zincblende Ge₀.₅Si₀.₅, substitutional Be impurity at the Si site, ordered model, q = -2, without phonon-carrier scattering; r2SCAN + T-matrix and Boltzmann transport (remark: this method missed its lab check on dopants that give free carriers; the change in the bonds probably reaches beyond the atoms calculated; the real, disordered material conducts heat much less well); lattice thermal conductivity at 300 K (1e17 defects/cm³): 128 W/(m K); lattice thermal conductivity at 300 K (1e18 defects/cm³): 127 W/(m K); lattice thermal conductivity at 300 K (1e19 defects/cm³): 123 W/(m K); lattice thermal conductivity at 300 K (1e20 defects/cm³): 97.3 W/(m K); lattice thermal conductivity at 300 K (1e21 defects/cm³): 42.9 W/(m K)
4H-SiC in #186, substitutional Cd impurity at the Si site, 4H polytype, Si(h) site, q = -2, no phonon-carrier scattering, directionally averaged; PBEsol (partly with r2SCAN force constants) + T-matrix and Boltzmann transport (remark: the same calculation in r2SCAN missed its lab check on dopants that give free carriers; the defect's scattering is probably a little low; from a small supercell, whose images affect the defect strongly); lattice thermal conductivity at 300 K (1e17 defects/cm³): 418 W/(m K); lattice thermal conductivity at 300 K (1e18 defects/cm³): 382 W/(m K); lattice thermal conductivity at 300 K (1e19 defects/cm³): 294 W/(m K); lattice thermal conductivity at 300 K (1e20 defects/cm³): 152 W/(m K)
zincblende GaAs in #216, Al interstitial, +3 charge state, excluding phonon scattering by free carriers; PBEsol (partly with r2SCAN force constants) + T-matrix and Boltzmann transport (remark: the same calculation in r2SCAN missed its lab check on dopants that give free carriers; the defect's scattering is probably a little low); lattice thermal conductivity at 300 K (1e17 defects/cm³): 35.9 W/(m K); lattice thermal conductivity at 300 K (1e18 defects/cm³): 35.6 W/(m K); lattice thermal conductivity at 300 K (1e19 defects/cm³): 32.8 W/(m K); lattice thermal conductivity at 300 K (1e20 defects/cm³): 22.3 W/(m K); lattice thermal conductivity at 300 K (1e21 defects/cm³): 11.1 W/(m K)
Ge-I, substitutional vanadium, 1 × 10^20 defects per cm^3, each with charge -1 and 2 unpaired electrons, no phonon scattering by free carriers; r2SCAN + T-matrix and Boltzmann transport (remark: this method missed its lab check on dopants that give free carriers; leaves out scattering by the defect's spin or reorientation); lattice thermal conductivity at 300 K (free paths limited by boundaries to 20 nm): 6.98 W/(m K); lattice thermal conductivity at 300 K (free paths limited by boundaries to 100 nm): 13.5 W/(m K); lattice thermal conductivity at 300 K (free paths limited by boundaries to 1000 nm): 22.6 W/(m K)
rhombohedral ZnInGaO₄ in #160, substitutional Mg impurity at the In site, ordered approximant, net defect charge -1 e, 1×10²⁶ defects/m³, e-ph scattering omitted; r2SCAN + T-matrix and Boltzmann transport (remark: this method missed its lab check on dopants that give free carriers; the defect's scattering is probably a little low; the real, disordered material conducts heat much less well); lattice thermal conductivity at 300 K (perpendicular to c): 24.8 W/(m K); lattice thermal conductivity at 300 K (along c): 18.7 W/(m K)
wurtzite AlN in P63mc, Sb on Al's site, neutral, averaged over directions; PBEsol (partly with r2SCAN force constants) + T-matrix and Boltzmann transport (remark: the same calculation in r2SCAN missed its lab check); lattice thermal conductivity at 300 K (1e17 defects/cm³): 310 W/(m K); lattice thermal conductivity at 300 K (1e18 defects/cm³): 291 W/(m K); lattice thermal conductivity at 300 K (1e19 defects/cm³): 219 W/(m K); lattice thermal conductivity at 300 K (1e20 defects/cm³): 92.3 W/(m K); lattice thermal conductivity at 300 K (1e21 defects/cm³): 23.5 W/(m K)
diamond cubic Si in #227, substitutional Nb, off-centre Nb configuration with q = +1, phonon–electron scattering omitted; HSE06 (partly with r2SCAN force constants) + T-matrix and Boltzmann transport (remark: the same calculation in r2SCAN missed its lab check on dopants that give free carriers; from a small supercell, whose images affect the defect strongly); lattice thermal conductivity at 300 K (1e17 defects/cm³): 173 W/(m K); lattice thermal conductivity at 300 K (1e18 defects/cm³): 166 W/(m K); lattice thermal conductivity at 300 K (1e19 defects/cm³): 133 W/(m K); lattice thermal conductivity at 300 K (1e20 defects/cm³): 67.9 W/(m K)
cubic MgO in #225, substitutional Na impurity at the Mg site, q = -1, n_def = 1 × 10²⁰ cm⁻³, no scattering by free carriers; PBEsol (partly with r2SCAN force constants) + T-matrix and Boltzmann transport (remark: the same calculation in r2SCAN missed its lab check on dopants that give free carriers; the defect's scattering is probably a little low); lattice thermal conductivity at 300 K (free paths limited by boundaries to 20 nm): 18.7 W/(m K); lattice thermal conductivity at 300 K (free paths limited by boundaries to 100 nm): 30.8 W/(m K); lattice thermal conductivity at 300 K (free paths limited by boundaries to 1000 nm): 41.8 W/(m K)
β-Ga2O3 in C2/m, C on Ga's site, tetrahedral Ga site, charge +1, C relaxed off the site, no free-carrier scattering, 1e20 defects/cm³, averaged over directions; r2SCAN + T-matrix and Boltzmann transport (remark: this method missed its lab check on dopants that give free carriers); lattice thermal conductivity at 300 K (with only the defect's mass change): 17.9 W/(m K)
cubic BAs, substitutional C impurity at the B site, charge state q = 0, spin S = 1/2, defect density 1×10²⁰ cm⁻³; r2SCAN + T-matrix and Boltzmann transport (remark: this method missed its lab check; leaves out scattering by the defect's spin or reorientation; rough, as its electronic state depends on the k-points; sensitive to a small gap between the defect's levels); lattice thermal conductivity at 300 K (free paths limited by boundaries to 20 nm): 20.8 W/(m K); lattice thermal conductivity at 300 K (free paths limited by boundaries to 100 nm): 63.5 W/(m K); lattice thermal conductivity at 300 K (free paths limited by boundaries to 1000 nm): 142 W/(m K)
sapphire (Al₂O₃), substitutional N impurity at the O site, direction-averaged, q = -1, n_def = 1e20 cm⁻³, carrier-phonon scattering not included; HSE06 (partly with r2SCAN force constants) + T-matrix and Boltzmann transport (remark: the same calculation in r2SCAN missed its lab check on dopants that give free carriers; the defect's scattering is probably a little low); lattice thermal conductivity at 300 K (free paths limited by boundaries to 20 nm): 12.3 W/(m K); lattice thermal conductivity at 300 K (free paths limited by boundaries to 100 nm): 20.7 W/(m K); lattice thermal conductivity at 300 K (free paths limited by boundaries to 1000 nm): 30.6 W/(m K)
zinc-blende AlAs in F-43m, Hf on Al's site, charge +1, no free-carrier scattering, 1e20 defects/cm³; HSE06 (partly with r2SCAN force constants) + T-matrix and Boltzmann transport (remark: the same calculation in r2SCAN missed its lab check on dopants that give free carriers; the defect's scattering is probably a little low); lattice thermal conductivity at 300 K (free paths limited by boundaries to 20 nm): 6.73 W/(m K); lattice thermal conductivity at 300 K (free paths limited by boundaries to 100 nm): 12.8 W/(m K); lattice thermal conductivity at 300 K (free paths limited by boundaries to 1000 nm): 19.5 W/(m K)
C in Fd-3m, interstitial Fe, neutral, 2 unpaired electrons; r2SCAN + T-matrix and Boltzmann transport (remark: this method missed its lab check; leaves out scattering by the defect's spin or reorientation; rough, as it's largely extrapolated to long waves); lattice thermal conductivity at 300 K (1e21 defects/cm³): 127 W/(m K)
bromellite (BeO), H interstitial, charge state +1, free-carrier scattering neglected, directionally averaged; PBEsol (partly with r2SCAN force constants) + T-matrix and Boltzmann transport (remark: the same calculation in r2SCAN missed its lab check on dopants that give free carriers; the defect's scattering is probably a little low; rough, as an atom is too loosely held to be harmonic); lattice thermal conductivity at 300 K (1e17 defects/cm³): 370 W/(m K); lattice thermal conductivity at 300 K (1e18 defects/cm³): 361 W/(m K); lattice thermal conductivity at 300 K (1e19 defects/cm³): 315 W/(m K); lattice thermal conductivity at 300 K (1e20 defects/cm³): 174 W/(m K); lattice thermal conductivity at 300 K (1e21 defects/cm³): 55.3 W/(m K)
cubic In₂O₃, substitutional Mg impurity at the In site, indium site of C2 point symmetry, charge q = +1, scattering from mobile carriers omitted, [defect] = 1 × 10²⁶ m⁻³; HSE06 (partly with r2SCAN force constants) + T-matrix and Boltzmann transport (remark: the same calculation in r2SCAN missed its lab check on dopants that give free carriers; the defect's scattering is probably a little low); lattice thermal conductivity at 300 K (with only the defect's force-constant change): 11.3 W/(m K)
monoclinic HfO₂, substitutional Na impurity at the Hf site, direction-averaged, q = -3, n_def = 1e20 cm⁻³, carrier-phonon scattering not included; r2SCAN + T-matrix and Boltzmann transport (remark: this method missed its lab check on dopants that give free carriers; the defect's scattering is probably a little low; the host's anharmonic force constants fit less well than usual); lattice thermal conductivity at 300 K (with only the defect's force-constant change): 9.64 W/(m K)